DFT results

Compound; Symmetry; Functional; Remark; Formation energy [eV per atom]; measured
SnFe6Ge; #123; DFT (r2SCAN); -; 0.02; -
CrB-type YGe; Cmcm; PET-OMAD-S (machine-learned potential); -; -0.98; -
Al6CuZnBa2; #166; OFR2; doubtful: it includes the strain energy of another functional's geometry; -0.13; -
Pt3Rh2La; #65; vdW-DF2; -; -0.70; -
ZnBaOPo; #186; DFT (r2SCAN); -; -1.71; -
strontium digallide (SrGa2); #191; vdW-DF2; -; -0.57; -
In3BN2P2; P-4m2; DFT (PBEsol); -; 0.03; -
Cu3Zr; #194; r2SCAN+SOC; -; -0.08; -
MoPAs; C2/m; DFT (LDA); -; -0.46; -
Cu2Rb2SSe; #38; DFT (LDA); -; -0.73; -
HfScS; #129; DFT (LDA); doubtful: it includes the strain energy of another functional's geometry; -1.29; -
Mg2NBr; R3m; DFT (LDA); doubtful: it includes the strain energy of another functional's geometry; -1.21; -
Cu6Pt3Ni2Co; #12; DFT (r2SCAN); -; -0.01; -
AgLiAu6; #65; optB88-vdW; doubtful: it includes the strain energy of another functional's geometry; -0.21; -
Zn4SSe2Te; #115; PET-MAD-S 1.6 (machine-learned potential); -; -0.81; -
ZnSn; Pm-3m; DFT (r2SCAN); -; 0.29; -
Pd2AuIn3; P-3m1; rev-vdW-DF2; -; -0.32; -
HfTiCN; #25; RPA@r2SCAN; -; -0.80; -
YBaNO; #123; WC; -; -1.81; -
CsZnAs; P4/nmm; DFT (PBEsol); -; -0.42; -
BaCaPd; P21/m; PET-OMat-S (machine-learned potential); -; -0.48; -
Pb4SSe3; #123; DFT (r2SCAN); -; -0.67; -
PdInAu; #166; DFT (PBEsol); -; -0.18; -
Ag2Ni3Sn2; R-3m; DFT (LDA); -; -0.04; -
AgTaWMo; Pm; hybrid DFT (HSE06); doubtful: it includes the strain energy of another functional's geometry; 0.38; -
tin disulfide (SnS2); #60; MACE-MPA-0 (machine-learned potential); -; -0.19; SnS2 (P-3m1): formation enthalpy -36.7 kcal/mol (298 K)
MgYPdAu; F-43m; DFT (LDA); doubtful: it includes the strain energy of another functional's geometry; -0.77; -
ScZrZnCd; I4/mmm; hybrid DFT (HSE06); -; -0.24; -
NbTaMoC3; #164; DFT (r2SCAN); -; -0.45; -
ZnCd3Se2Te2; #38; PET-OMAD-S (machine-learned potential); -; -0.46; -
Zn2Ni3Cr; #123; rev-vdW-DF2; -; -0.14; -
MoV4C4; #87; RPA@r2SCAN; -; -0.46; -